First-principles data

r2SCAN run on antiferrodistortive strontium titanate, substitutional La on the Sr site adjacent to a vacant O site, charge state +3, at the O site coordinated by 2 Ti (1.96 Å) and 4 Sr (2.67–2.85 Å) (remark: such values missed their lab check, which had only other elements) finished: mean initial-state Ti 2p binding energy shift of 2 atoms at 2.5 Å from the defect centre, relative to the pristine crystal = -0.37 eV, initial-state Sr 3d BE shift vs. pristine bulk (one atom, 3.1 Å from defect center) = -0.30 eV, initial-state Sr 3d BE shift vs. pristine bulk (one atom, 3.2 Å from defect center) = -0.26 eV, initial-state Sr 3d BE shift vs. pristine bulk (one atom, 5.0 Å from defect center) = 0.05 eV